Computed values

HSE06 hybrid DFT predicts that an O vacancy with added NH near the interface of Al2O3 on GaN(0001) (0.8 Å deep in a-Al<sub>2</sub>O<sub>3</sub> on Ga-face GaN (0001), interface 1) (remark: one site in one model; a lower structure may be missing; not checked against measurements) has a passivation reaction energy (negative if exothermic) exchanging atoms with N2 molecules and H2 molecules (Fermi level at mid-gap of GaN) of -1.75 eV and a passivation reaction energy (negative if exothermic) from NH3, releasing H2 (Fermi level at mid-gap of GaN) of -0.64 eV.

HSE06 hybrid DFT predicts that a Si dangling bond (backed by three O) with added NH2 near the interface of nitrided SiO2 on Si(001) (in the amorphous SiO<sub>2</sub>, 5.9 Å away from interface 1) (remark: one site in one model; the site was built around H, so may be tight; a lower structure may be missing; not checked against measurements) has a passivation reaction energy (negative if exothermic) exchanging atoms with N2 molecules and H2 molecules (Fermi level at mid-gap of Si) of -2.64 eV and a passivation reaction energy (negative if exothermic) from NH3, releasing 1/2 H2 (Fermi level at mid-gap of Si) of -1.53 eV.

HSE06 hybrid DFT predicts that an O vacancy with added NH near the interface of amorphous HfO<sub>2</sub> on amorphous InGaZn<sub>4</sub>O<sub>7</sub> (in the amorphous InGaZn<sub>4</sub>O<sub>7</sub>, 0.6 Å away from interface 1) (remark: one site in one model; a nearby site is lower; a lower state of another sort isn't counted; includes a wider rearrangement of the stack; a lower structure may be missing; the passivant doesn't stay bonded at the defect; an unsure charge correction; its depth differs with its charge; not checked against measurements) has a passivation reaction energy (negative if exothermic) exchanging atoms with N2 molecules and H2 molecules (Fermi level at mid-gap of amorphous InGaZn4O7) of -1.98 eV and a passivation reaction energy (negative if exothermic) from NH3, releasing H2 (Fermi level at mid-gap of amorphous InGaZn4O7) of -0.87 eV.

HSE06 hybrid DFT gives an O vacancy with added NH near the interface of SiO2 on the polar faces of 4H-SiC (in a-SiO<sub>2</sub> 0.9 Å from interface 1, the Si-face 4H-SiC(0001)/a-SiO<sub>2</sub> interface) (remark: one site in one model; not checked against measurements) a passivation reaction energy (negative if exothermic) exchanging atoms with N2 molecules and H2 molecules (Fermi level at mid-gap of 4H-SiC) of -2.61 eV and a passivation reaction energy (negative if exothermic) from NH3, releasing H2 (Fermi level at mid-gap of 4H-SiC) of -1.50 eV.